rhombohedral Ga1 In1 O4 Zn1 (R3m), Asᵢ center, ordered model, charge +3, no free-carrier scattering, averaged over directions by r2SCAN + T-matrix and Boltzmann transport (remark: this method missed its lab check on dopants that give free carriers; the defect's scattering is probably a little low; rough, as it's largely extrapolated to long waves; the real, disordered material conducts heat much less well; rough, as an atom is too loosely held to be harmonic) -> κ_lat(300 K) at a defect concentration of 1×10²¹ cm⁻³ 4.13 W/(m K)
Ge, Er on a lattice site, charge +1, Er relaxed off the site, no free-carrier scattering, 1e20 defects/cm³ by r2SCAN + T-matrix and Boltzmann transport (remark: this method missed its lab check on dopants that give free carriers; rough, as its electronic state depends on the k-points; sensitive to a small gap between the defect's levels; its structure depends on the supercell's size) -> κ_lat at room temperature with the defects modeled as pure mass disorder 43.6 W/(m K), phonon thermal conductivity at room temperature with defect-induced force-constant changes but no mass difference 26.3 W/(m K)
4H-SiC, Ru_Si center, 4H polytype, hexagonal (h) Si site, charge +1, 1 unpaired electron, no free-carrier scattering, averaged over directions by HSE06 (partly with r2SCAN force constants) + T-matrix and Boltzmann transport (remark: the same calculation in r2SCAN missed its lab check on dopants that give free carriers; the defect's scattering is probably a little low; leaves out scattering by the defect's spin or reorientation; rough, as it's largely extrapolated to long waves; rough, as its electronic state depends on the k-points; the force constants are rough) -> κ_lat(300 K) at a defect concentration of 1×10²¹ cm⁻³ 62.9 W/(m K)
Mg1 O1, Cr_Mg center, neutral, 4 unpaired electrons by r2SCAN + T-matrix and Boltzmann transport (remark: this method missed its lab check; leaves out scattering by the defect's spin or reorientation; may not be converged in the phonon mesh) -> lattice thermal conductivity at room temperature for a defect concentration of 1 × 10¹⁷ cm⁻³ 53.7 W/(m K), lattice thermal conductivity at room temperature for a defect concentration of 1 × 10¹⁸ cm⁻³ 53.4 W/(m K), lattice thermal conductivity κl (300 K, 1e19 defects/cm³) 51.1 W/(m K), κL at room temperature with 1 × 10²⁰ defects/cm³ 40.9 W/(m K), κ_lat(300 K) at a defect concentration of 1×10²¹ cm⁻³ 21.1 W/(m K)
bixbyite In₂O₃, B_O center, charge +5, B relaxed off the site, like an interstitial beside a vacancy, no free-carrier scattering by r2SCAN + T-matrix and Boltzmann transport (remark: this method missed its lab check on dopants that give free carriers; the defect's scattering is probably a little low; rough, as it's largely extrapolated to long waves) -> κ_lat(300 K) at a defect concentration of 1×10²¹ cm⁻³ 4.19 W/(m K)
Al1 N1, Pt_Al center, charge +1, 2 unpaired electrons, no free-carrier scattering, 1e20 defects/cm³ by PBEsol (partly with r2SCAN force constants) + T-matrix and Boltzmann transport (remark: the same calculation in r2SCAN missed its lab check on dopants that give free carriers; the defect's scattering is probably a little low; leaves out scattering by the defect's spin or reorientation) -> lattice thermal conductivity perpendicular to the c axis at room temperature 93.8 W/(m K), phonon thermal conductivity parallel to the c-axis at room temperature 101 W/(m K)
Ga1 Sb1, Co_Ga center, charge -1, 3 unpaired electrons, no free-carrier scattering, 1e20 defects/cm³ by r2SCAN + T-matrix and Boltzmann transport (remark: this method missed its lab check on dopants that give free carriers; leaves out scattering by the defect's spin or reorientation) -> κ_lat at room temperature with the defects modeled as pure mass disorder 35.9 W/(m K)
beta-Si₃N₄, S_N center, 2c (on the threefold axis) N site, charge -1, no free-carrier scattering, 1e20 defects/cm³, averaged over directions by r2SCAN + T-matrix and Boltzmann transport (remark: this method missed its lab check on dopants that give free carriers; this method makes the pure crystal's conductivity far too high) -> κ_lat at room temperature with the defects modeled as pure mass disorder 168 W/(m K)
β-Ga2O3 (C2/m), interstitial As, charge +5, no free-carrier scattering, averaged over directions by r2SCAN + T-matrix and Boltzmann transport (remark: this method missed its lab check on dopants that give free carriers; the defect's scattering is probably a little low) -> lattice thermal conductivity at room temperature for a defect concentration of 1 × 10¹⁷ cm⁻³ 18.7 W/(m K), lattice thermal conductivity at room temperature for a defect concentration of 1 × 10¹⁸ cm⁻³ 18.5 W/(m K), lattice thermal conductivity κl (300 K, 1e19 defects/cm³) 17.1 W/(m K), κL at room temperature with 1 × 10²⁰ defects/cm³ 11.6 W/(m K), κ_lat(300 K) at a defect concentration of 1×10²¹ cm⁻³ 5.70 W/(m K)
cubic BP, Clᵢ center, charge +1, no free-carrier scattering, 1e20 defects/cm³ by PBEsol (partly with r2SCAN force constants) + T-matrix and Boltzmann transport (remark: the same calculation in r2SCAN missed its lab check on dopants that give free carriers; from a small supercell, whose images affect the defect strongly) -> lattice thermal conductivity (T = 300 K, boundary mean free path Λb = 20 nm) 26.3 W/(m K), lattice thermal conductivity (T = 300 K, boundary mean free path Λb = 100 nm) 58.8 W/(m K), lattice thermal conductivity (T = 300 K, boundary mean free path Λb = 1000 nm) 107 W/(m K)
O1 Zn1, Alᵢ center, charge +3, no free-carrier scattering, 1e20 defects/cm³ by r2SCAN + T-matrix and Boltzmann transport (remark: this method missed its lab check on dopants that give free carriers; the defect's scattering is probably a little low; rough, as an atom is too loosely held to be harmonic; its structure depends on the supercell's size) -> lattice thermal conductivity perpendicular to the c axis at room temperature 19.8 W/(m K), phonon thermal conductivity parallel to the c-axis at room temperature 19.2 W/(m K)
As1 In1, Co_In center, charge -1, 3 unpaired electrons, no free-carrier scattering, 1e20 defects/cm³ by r2SCAN + T-matrix and Boltzmann transport (remark: this method missed its lab check on dopants that give free carriers; the defect's scattering is probably a little low; leaves out scattering by the defect's spin or reorientation; the host's gap nearly or wholly closes in this functional) -> phonon thermal conductivity at room temperature with defect-induced force-constant changes but no mass difference 20.4 W/(m K)
zinc-blende ZnSe (F-43m), C on Zn's site, neutral, 1e20 defects/cm³ by HSE06 (partly with r2SCAN force constants) + T-matrix and Boltzmann transport (remark: the same calculation in r2SCAN missed its lab check; from a small supercell, whose images affect the defect strongly) -> κ_lat at room temperature with the defects modeled as pure mass disorder 15.7 W/(m K), phonon thermal conductivity at room temperature with defect-induced force-constant changes but no mass difference 9.02 W/(m K)
In1 P1, Nᵢ center, neutral, 1 unpaired electron, 1e20 defects/cm³ by HSE06 (partly with r2SCAN force constants) + T-matrix and Boltzmann transport (remark: the same calculation in r2SCAN missed its lab check; leaves out scattering by the defect's spin or reorientation; from a small supercell, whose images affect the defect strongly; rough, as an atom is too loosely held to be harmonic) -> lattice thermal conductivity κL at room temperature with the defect modeled as a massless force-constant perturbation 27.5 W/(m K)
cubic diamond (C), W_C center, charge +2, W relaxed off the site, no free-carrier scattering, 1e20 defects/cm³ by HSE06 (partly with r2SCAN force constants) + T-matrix and Boltzmann transport (remark: the same calculation in r2SCAN missed its lab check on dopants that give free carriers; from a small supercell, whose images affect the defect strongly) -> lattice thermal conductivity (T = 300 K, boundary mean free path Λb = 20 nm) 57.7 W/(m K), lattice thermal conductivity (T = 300 K, boundary mean free path Λb = 100 nm) 136 W/(m K), lattice thermal conductivity (T = 300 K, boundary mean free path Λb = 1000 nm) 218 W/(m K)
As1 Ga1, Ir_Ga center, charge +1, 1 unpaired electron, no free-carrier scattering, 1e20 defects/cm³ by PBEsol (partly with r2SCAN force constants) + T-matrix and Boltzmann transport (remark: the same calculation in r2SCAN missed its lab check on dopants that give free carriers; leaves out scattering by the defect's spin or reorientation; rough, as its electronic state depends on the k-points) -> κ_lat at room temperature with the defects modeled as pure mass disorder 22.4 W/(m K)
zinc-blende GaP (F-43m), Ru on Ga's site, charge +1, no free-carrier scattering, 1e20 defects/cm³ by HSE06 (partly with r2SCAN force constants) + T-matrix and Boltzmann transport (remark: the same calculation in r2SCAN missed its lab check on dopants that give free carriers; from a small supercell, whose images affect the defect strongly) -> κ_lat at room temperature with the defects modeled as pure mass disorder 81.2 W/(m K)